| formula | symmetry | method | lowest zone-centre optic mode frequency (negative when imaginary) [1/cm] |
|---|---|---|---|
| LaNiAl4Ge2 | R-3m | PET-OMat-S (machine-learned potential) | 75.72 |